Calculated properties

According to DFT-PBE, CoSb3 (Im-3) (+1.5% uniaxial strain along [111], other dimensions held) has a strain energy per atom of 2.398 meV/atom and a σ_uniaxial (tensile > 0) of 2.191 GPa.
At the vdW-DF-cx level, Ru3Ni (Immm) (at 1.5 GPa) shows an average volume per atom of 12.9 Å³ per atom.